Q: What does r²SCAN+rVV10 give for the band of the antisymmetric C-H stretch of CH2 bonded to C and Zn (mixed with the antisymmetric C-H stretch of CH3 bonded to C; one mode per cell) at the reacting site after the step ZnEt2 → ZnEt* + Et* on pristine Ru(0001) (1.0 nm² cell) (remark: such values missed their lab check in r2SCAN+rVV10; the product may have lower forms)?
A: The harmonic wavenumber is 3068 1/cm, the anharmonic vibrational frequency in the Morse approximation is 2935 1/cm and the harmonic vibrational frequency upon H-to-D isotopic substitution is 2270 1/cm.

Task: estimate the transition-state theory on RPBE//r²SCAN+rVV10 result for the ligand transfer F* + GeCl4 → Cl* + GeFCl3, which hands Cl to a top La atom (originally bonded to 9 F) on (0001) LaF3 (1.33 nm² cell) (remark: r2SCAN+rVV10 missed its lab check on barriers; other bonds change too; the saddle may be that of another motion).
Answer: log10 of the reaction rate per free site (s⁻¹) from the gas at 1 Torr and 150 °C -11.6, log10 of the reaction rate per free site (s⁻¹) from the gas at 1 Torr and 250 °C -9.2 and log10 of the reaction rate per free site (s⁻¹) from the gas at 1 Torr and 350 °C -7.6

Task: estimate the r²SCAN+rVV10 result for the etch step (*O)2SiF2 + HF(g) + NH3(g) → (*O)SiF3 + *OH + NH3(g) (HF breaking the Si-O back bond, with NH3 as the proton's relay; once the site has reacted with 1 HF) on amorphous SiO2 with 4.1 OH per nm² (at a site where one Si atom starts bonded to F at 1.57, F at 1.57, O at 1.61, O at 1.61 Å, 1.45 nm² cell) (remark: not checked against measurements; a better way to the gas may need less; one patch of a glass that a learned potential made; one site of one small amorphous model; the surface is metastable, as it has a lower form).
Answer: reaction energy of the product desorption step 0.77 eV

Task: estimate the HSE06 on r²SCAN geometries result for an In atom (bonded to 5 O at 2.11 to 2.18 Å) in amorphous InGaO_x (In/Ga = 1/1) (defect-free, quenched sample 5) (remark: such values missed their lab check, which had only other elements; a learned potential made the glass).
Answer: ¹¹⁵In quadrupolar coupling constant C_Q 215 MHz

Q: What does r²SCAN+rVV10 give for the band of the Si-N stretch of NH2 bonded to Si (3 modes per cell) at the reacting site before the step N-H* + RuCp2 → N-Ru(C5H5)* + CpH on β-Si3N4(0001) with 6.0 NH2 and 6.0 NH per nm² (1.5 nm² cell) (remark: such values missed their lab check in r2SCAN+rVV10)?
A: The harmonic freq. (intensity-weighted avg.) is 836 1/cm and the harmonic vibrational frequency upon H-to-D isotopic substitution is 794 1/cm.

Task: estimate the HSE06-D3(BJ)//r²SCAN+rVV10 with a CCSD(T) cluster correction result for the etch step (*Si)(*SiH)2SiH + H2O(g) + NH3(g) → (*Si)(*SiH)2Si(OH) + H2(g) + NH3(g) (H2O replacing H, with NH3 as the proton's relay) on Si(110), with one H on each top Si atom (1.25 nm² cell) (remark: r2SCAN+rVV10 missed its lab check on barriers).
Answer: E(TS) − E(adsorbed reactants) 1.26 eV, ΔE‡ measured from the separated reactants 0.75 eV and reverse barrier from an intermediate 1.55 eV

Task: estimate the PBEsol (partly with r²SCAN force constants) + T-matrix and Boltzmann transport result for substitutional Sb on the Zn site in sphalerite zinc selenide (charge +1, no free-carrier scattering) (remark: the same calculation in r2SCAN missed its lab check on dopants that give free carriers; the defect's scattering is probably a little low; from a small supercell, whose images affect the defect strongly).
Answer: critical defect concentration for a 10% drop in κL at 300 K 3.4e+18 cm⁻³ and critical defect concentration for a 50% drop in κL at 300 K 1.2e+20 cm⁻³

Task: estimate the PBEsol on HSE06 geometries result for substitutional Ca on the Zr site neighboring substitutional Ti on the Zr site in monoclinic zirconia [P2_1/c] (charge -1, spin 1/2, about C1 symmetry, nucleus: Ti with 6 O at 1.84 to 2.15 Å, part of the defect, 2.83 Å from the atom with the most spin) (remark: transition-metal guests' couplings missed their lab check; this charge is never the stable one).
Answer: A_iso(⁴⁷Ti) 1.64 MHz and axial component of the ⁴⁷Ti hyperfine tensor, (A∥ − a_iso)/2 -0.22 MHz

Task: estimate the optB88-vdW//rev-vdW-DF2 result for the reaction MoH2(EtCp)2* → MoH2(EtCp)* + (EtCp)* on Mo(110) precovered with 9.1 CO per nm² (1.75 nm² cell) (remark: the same calculation in rev-vdW-DF2 missed its lab check on clean surfaces' barriers; an adsorbate's ring lies on the surface, and has nearly left its metal; an adsorbed state may be short-lived; the barrier may be far too high, as the path may not begin at the reactant's lowest pose; the barrier may be far too high, as the top wasn't joined to the reactant; no saddle, as the path falls straight to the products).
Answer: energy of the highest point on the proposed path relative to the adsorbed reactant 0.88 eV

Task: estimate the r²SCAN result for an O atom (bonded to 2 In and 2 Zn; 3.35 Å from the defect) at an O vacancy holding one H (charge -1; as H on metal; the missing O was bonded to 2 In and 2 Zn; nearest metals Zn at 2.1 Å, In at 2.2 Å, In at 2.3 Å, Zn at 2.8 Å and Zn at 3.0 Å) in amorphous InZnO_x (In/Zn = 1/3) (remark: such values missed their lab check; a learned potential made the glass; it may ionize in a larger cell; metals trap two of the electrons, and in HSE06 such forms are almost never as stable as charge +1).
Answer: oxygen-17 quadrupolar coupling C_Q 3.62 MHz and ηQ 0.42

Task: estimate the r²SCAN result for Ca on Ga's site next to interstitial F in wurtzite GaN [P63mc] (charge -2, Cs symmetry, local vibrational mode: the 6th highest of 8 found about its light atoms, in a phonon gap) (remark: its lab check passed, but had no case like this; further local modes may be missing).
Answer: harmonic wavenumber 444 1/cm and harmonic frequency ω with nitrogen-15 substituted for one nitrogen-14 atom at a distance of 2.40 Å from the defect's fluorine 439 1/cm

Task: estimate the LC-ωPBE-D3(BJ)/SMD//B3LYP-D4 result for the aqueous oxidation of the Ge-Ge bond of Ge(GeH3)(SiH3)(OH)-GeH3 (a cluster model of SiGe) by H2O2 (3 further explicit waters, etchant at 1 mol/L, one-step oxidation) (remark: this method missed its lab check).
Answer: ΔGRC relative to isolated reactants (T = 25 °C) 18.8 kJ/mol, ΔGTS relative to separated reactants, 2 Ge-O bond formations, Ge-Ge scission and O-O scission, 25 °C 172.5 kJ/mol and free energy of the product complex with respect to the isolated reactants at 25 °C -347.8 kJ/mol

Task: estimate the r²SCAN result for AlP (F-43m) at a substitutional Be doping level of 3.8×10²⁰ cm⁻³ (Al-site dopant fraction x = 1.56%) (periodic array of neutral dopants, at the undoped r2SCAN lattice, no spin-orbit coupling) (remark: the same calculation in HSE06 missed its lab check).
Answer: hole optical mass 0.648 m0 and unscreened plasma frequency 0.899 eV

Q: What does LAK on r²SCAN geometries give for an O atom (bonded to 1 In and 3 Ga; 3.86 Å from the defect) at an O vacancy holding two H (charge +2; as one H on metal and a hydroxyl; the missing O was bonded to 3 Ga; nearest metals Ga at 1.8 Å, Ga at 2.1 Å, Ga at 2.1 Å, Ga at 3.1 Å and Ga at 3.6 Å) in amorphous InGaO_x (In/Ga = 1/5) (remark: such values missed their lab check; a learned potential made the glass)?
A: The oxygen-17 quadrupolar coupling C_Q is 1.73 MHz.

Task: estimate the LAK on r²SCAN geometries result for an In atom (bonded to 6 O; 2.64 Å from the defect) at an O vacancy (charge +2; the missing O was bonded to 2 In, 1 Ga and 1 Zn; nearest metals In at 2.3 Å, In at 2.6 Å, Zn at 2.7 Å, Ga at 2.7 Å and In at 3.4 Å) in amorphous In-Ga-Zn oxide (In:Ga:Zn = 2:3:1) (remark: such values missed their lab check, which had only other elements; a learned potential made the glass).
Answer: ¹¹⁵In quadrupolar coupling constant C_Q 209 MHz

Task: estimate the LDA on r²SCAN+rVV10 geometries result for a free-standing HfO2 slab (parent phase: polar orthorhombic Pca21, orientation: (011), cation layers: 8) (polar axis c, with 1 × (O replaced by N on the positive face and H⁺ added on the negative face) per 37 Å² cell) (remark: not checked against measurements; the bare film is only metastable).
Answer: energy change relative to the clean slab per surface charge pair added, with NH3 uptake and H2O release (negative if favourable) 0.201 eV